monoclinic zinc gallium selenide (ZnGa2Se2) in C2/m, no. 12, in the unit cell of HgGa2Se2 by DFT-HSE06 (remark: doubtful: it relaxed to a cell whose proportions differ from the given one's by over 8%) -> calculated band gap 1.20 eV
tetragonal MgTiGa2 intermetallic in P4/mmm, no. 123 by MS2 -> density of states within about 0.2 eV of the Fermi level 0.361 states/eV per atom, mean Fermi velocity 5.539 10⁵ m/s